formula; symmetry; case; method; γ_surf [J/m^2]
tantalum tungsten boride TaWB6; R3m; (10-14) surface; DFT (r2SCAN); 3.33
sodium barium telluride Na2BaTe2; P-3m1; (0001) surface; r²SCAN+rVV10; 0.28
rubidium indium bromide RbIn3Br4; P-1; (010) surface; r²SCAN+rVV10; 0.18
Mg3Au intermetallic; P63/mmc; (11-20) surface; DFT (r2SCAN); 0.95
strontium gold nitride SrAuN; C2/m; (11-2) surface; r²SCAN+rVV10; 0.58
SrPd3 intermetallic; Pm-3m; (221) surface, another cut; DFT (r2SCAN); 1.03
cesium beryllium aluminum sulfide CsBe2AlS4; Ima2; (211) surface; r²SCAN+rVV10; 0.39
ullmannite-type PdSbSe(100) slab; -; -; r²SCAN+rVV10; 0.68